First-principles data

SOGGA11 run on orthorhombic VGeO4 [Cmmm] (remark: doubtful: it includes the strain energy of another functional's geometry) finished: energy relative to the I41md ordering = -14.32 meV/atom